ScNbFeAl3 (R-3m), (10-14) surface by DFT-r2SCAN -> surface energy 1.79 J/m2
MgCo₂S₄ (Fd3̄m, #227) by an optimally tuned hybrid -> calculated band-gap energy 1.81 eV
SmIrIn (P6₃mc, #186) by DFT-r2SCAN (remark: 4f moments left out) -> net magnetic moment μ 0.00 μB per atom
ZrGa₂ (Imma, #74) by DFT-r2SCAN -> rigidity modulus 76 GPa, elastic modulus (E) 189 GPa
GdFe₁₅InSi₁₅O₄₈ (P1, #1) by HSEsol -> calculated band-gap energy 2.85 eV
anatase-type ZrO₂ by DFT-PBEsol -> net magnetic moment μ 0.00 μB per atom
Zn5O4F2 (Pnnm) by DFT-r2SCAN -> rigidity modulus 41 GPa, elastic modulus (E) 111 GPa
Y₂ZnGa₂O₇ (Pnnm, #58) by DFT-r2SCAN -> calculated band-gap energy 3.02 eV
ZrVCu₄ (F4̄3m, #216), (110) surface plane by DFT-r2SCAN -> surface energy 2.01 J/m2
PdIn₇V₇O₂₈(SO₄) (P1, #1) by r²SCANh -> average volume per atom 13.4 Å3/atom
V₅S₈ (C2/m, #12), (111̄) surface plane by DFT-r2SCAN -> surface energy 0.45 J/m2
Sc4Hf3S12 (C2/m) by r²SCAN+D4 -> calculated direct band gap 2.07 eV
Cs₂Ga₂O(BO₃)₂ (C222₁, #20) by DFT-r2SCAN -> rigidity modulus 11 GPa, elastic modulus (E) 31 GPa
MoSn15Ge16Si32 (P-4) by DFT-r2SCAN -> rigidity modulus 49 GPa, elastic modulus (E) 121 GPa
Ga₁₆BiAs₁₅ (I4̄3m, #217) by DFT-r2SCAN -> heat of formation -0.41 eV atom⁻¹
WTe₃O₁₂ (P1̄, #2) by r²SCANh -> calculated E_gap with SO coupling 3.48 eV, theoretical density 6.74 g/cm^3, energy relative to competing phases 13 meV atom⁻¹